First-principles data

compound; space group; case; method; shortest He-Ti distance [Å]; shortest He-Al distance [Å]; distance of He from the nearest ideal Ti site [Å]; length of He's hop [Å]
Ti₂AlC; P6₃/mmc; He interstitial migration, highest-energy transition state of (001) in-plane migration, He with 1 Ti and 2 Al neighbors; r2SCAN; 1.83; 2.21; 1.82; 1.98